First-principles data

HfTaZn (Ima2) by DFT-PBEsol (remark: without LO-TO splitting) → maximum zone-center phonon frequency (no LO-TO splitting) 298 cm^-1
GdScO₂ (R3̄m), 12 GPa by DFT (r2SCAN) → frequency of the lowest Γ-point optical mode (negative values denote imaginary frequencies) 129.9 cm^-1